First-principles data

1. Cs2KRbCa4Bi4 (I4mm): HSE volume per atom 44.2 Å³/atom
2. ScHf2ZrN4 (P2/m), O_N (next to 3 Hf, 1 Sc and 2 Zr), 1 out of 16: GGA-PBEsol electronic density of states near the Fermi level (within about 0.4 eV) 0.282 states/eV per atom
3. IrPS3Se (C2/m), 2D slab, 2-layer slab: HISS+SOC calculated band-gap energy 3.11 eV
4. La6SiP2S3 (C2/m), neutral Va_P, 36-atom cell, μi = μi(pure element): GGA-PBEsol (remark: doubtful: it relaxed to a cell whose proportions differ from the given one's by over 8%) defect formation enthalpy ΔHf 3.80 eV
5. Zr2TiS3Se3 (R3): r2SCAN+D3(BJ) volume per atom 22.9 Å³/atom
6. La3RhIn3Sn2 (10-10) surface (P-62m), 13.3 Å thin film: r2SCAN+SOC (remark: doubtful: it includes the strain energy of another functional's geometry) surface energy 0.79 J/m²
7. Ag6Cu5Al (Amm2), neutral Va_Ag (next to 6 Ag and 6 Cu), 36-site supercell: DFT-LDA electronic density of states near the Fermi level (within about 0.4 eV) 0.316 states/eV per atom
8. ScIn6AlN8 (C2/m), neutral In vacancy (site 2 of 3), 32-atom cell: RS-DDH calculated largest energy gap near the Fermi level 0.455 eV, calculated ε(lowest unoccupied) − ε(highest occupied) 0.000 eV, net spin magnetic moment per cell 3 Bohr magnetons, maximum spin magnetic moment on a single atom 0.378 Bohr magnetons